First-principles data

AlN, W replacing Al, charge state +2, 1 unpaired electron, free-carrier scattering neglected, defect concentration 1×10²⁰ cm⁻³, directionally averaged by PBEsol (partly with r2SCAN force constants) + T-matrix and Boltzmann transport (remark: the same calculation in r2SCAN missed its lab check on dopants that give free carriers; the defect's scattering is probably a little low; leaves out scattering by the defect's spin or reorientation; from a small supercell, whose images affect the defect strongly; the force constants are rough; sensitive to a small gap between the defect's levels) -> reduction in lattice thermal conductivity at 300 K 73 %, defect contribution to the thermal resistivity at 300 K 8.5 m K/kW
zinc-blende GaAs [F-43m], interstitial Zn, charge +1, 1 unpaired electron, no free-carrier scattering, 1e20 defects/cm³ by r2SCAN + T-matrix and Boltzmann transport (remark: this method missed its lab check on dopants that give free carriers; the defect's scattering is probably a little low; leaves out scattering by the defect's spin or reorientation) -> reduction in lattice thermal conductivity at 300 K 41 %, defect contribution to the thermal resistivity at 300 K 16 m K/kW
zincblende GeSi, O replacing Ge, ordered supercell, q = -1, 1 unpaired electron, off-site O (interstitial–vacancy-like), no phonon–carrier scattering, 1×10²⁰ cm⁻³ by PBEsol (partly with r2SCAN force constants) + T-matrix and Boltzmann transport (remark: the same calculation in r2SCAN missed its lab check on dopants that give free carriers; leaves out scattering by the defect's spin or reorientation; from a small supercell, whose images affect the defect strongly; the real, disordered material conducts heat much less well; rough, as an atom is too loosely held to be harmonic; the force constants are rough) -> reduction in lattice thermal conductivity at 300 K 75 %, defect contribution to the thermal resistivity at 300 K 28 m K/kW
β-SiC, Y replacing Si, q = +1, S = 2/2, without phonon–carrier scattering, n_def = 1×10²⁰ cm⁻³ by r2SCAN + T-matrix and Boltzmann transport (remark: this method missed its lab check on dopants that give free carriers; the defect's scattering is probably a little low; leaves out scattering by the defect's spin or reorientation; may not be converged in the phonon mesh) -> reduction in lattice thermal conductivity at 300 K 66 %, defect contribution to the thermal resistivity at 300 K 3.9 m K/kW
c-In2O3, Ca replacing In, In(C2) site, q = +1, without phonon-carrier scattering, n_def = 1e20 cm⁻³ by PBEsol (partly with r2SCAN force constants) + T-matrix and Boltzmann transport (remark: the same calculation in r2SCAN missed its lab check on dopants that give free carriers; the defect's scattering is probably a little low) -> reduction in lattice thermal conductivity at 300 K 17 %, defect contribution to the thermal resistivity at 300 K 16 m K/kW
rutile SnO2, interstitial Li atom, charge state +1, free-carrier scattering neglected, defect concentration 1 × 10²⁰ cm⁻³, directionally averaged by PBEsol (partly with r2SCAN force constants) + T-matrix and Boltzmann transport (remark: the same calculation in r2SCAN missed its lab check on dopants that give free carriers; the defect's scattering is probably a little low) -> reduction in lattice thermal conductivity at 300 K 14 %, defect contribution to the thermal resistivity at 300 K 4.4 m K/kW
monoclinic ZrO2, Si replacing Zr, 1 x 10^20 uncharged defects per cm³, silicon relaxed away from the ideal site, mean over crystal directions by r2SCAN + T-matrix and Boltzmann transport (remark: this method missed its lab check; the host's anharmonic force constants fit less well than usual) -> reduction in lattice thermal conductivity at 300 K 20 %, defect contribution to the thermal resistivity at 300 K 24 m K/kW
beta-Ga2O3 [C2/m], Ni replacing Ga, q = +1 defects on Ga(oct) sites at 1E20/cm³, excl. free-carrier scattering, directional avg. by HSE06 (partly with r2SCAN force constants) + T-matrix and Boltzmann transport (remark: the same calculation in r2SCAN missed its lab check on dopants that give free carriers; the defect's scattering is probably a little low; the change in the bonds probably reaches beyond the atoms calculated; probably a little high, from the phonon mesh) -> reduction in lattice thermal conductivity at 300 K 5.7 %, defect contribution to the thermal resistivity at 300 K 3.7 m K/kW
zincblende AlP [F-43m], La replacing Al, neutral defects at 1e20 cm⁻³ by r2SCAN + T-matrix and Boltzmann transport (remark: this method missed its lab check) -> reduction in lattice thermal conductivity at 300 K 64 %, defect contribution to the thermal resistivity at 300 K 17 m K/kW